## ZnGe2Se (R3m), (01-12) surface
r²SCAN+rVV10 results
remark: may be polar
surface formation energy: 0.93 J/m^2

## Ti-Pd-Pt compound TiPd₃Pt₄ (I4/mmm), (116) slab
r²SCAN results
surface formation energy: 1.86 J/m^2

## Tb-Re-Co compound TbReCo (Cmcm), (010) slab
r²SCAN results
surface formation energy: 1.71 J/m^2

## gallium beta-alumina (GaAl₁₁O₁₇), (0001) slab, another cut
r²SCAN results
remark: may be polar
surface formation energy: 1.14 J/m^2

## ramsdellite TiO₂, (101) slab
r²SCAN results
surface formation energy: 0.66 J/m^2
expt.: TiO2 (rutile, P42/mnm): mean surface energy = 2.2 J/m² (anhydrous surface)

## NdNiGe2 (Cmcm), (001) surface, no spin
r²SCAN results
surface formation energy: 1.12 J/m^2

## Li2In3Sn3 (Imm2), (010) surface
r²SCAN results
remark: perhaps lowered by a distortion
surface formation energy: 0.64 J/m^2

## Ta5Nb4Ni28 (C2/m), (001) surface, no spin
r²SCAN results
surface formation energy: 2.75 J/m^2

## Sn2P2S6 (R-3), (10-17) surface
r²SCAN+rVV10 results
remark: perhaps lowered by a distortion
surface formation energy: 0.17 J/m^2

## WSi₁₂As₆ (R-3), (01-18) slab
r²SCAN results
remark: perhaps lowered by a distortion
surface formation energy: 0.50 J/m^2

## CeInNSe₂ (R-3m), (0001) slab
r²SCAN results
surface formation energy: 0.03 J/m^2

## TaMo3 (P4/mmm), (101) surface
r²SCAN results
surface formation energy: 3.39 J/m^2

## K₃TeSeSCl (Pm), (10-1) slab
r²SCAN+rVV10 results
surface formation energy: 0.29 J/m^2

## zirconium niobium nitride Zr₃NbN₄ (Pm-3m), (100) slab
r²SCAN results
surface formation energy: 1.55 J/m^2

## Cu₂SiTe₃ (Cmc2₁), (021) slab
r²SCAN results
remark: may be polar
surface formation energy: 0.34 J/m^2

## Ni-Ga compound NiGa₂ (Fm-3m), (111) slab, no spin
GGA-PBEsol results
surface formation energy: 1.27 J/m^2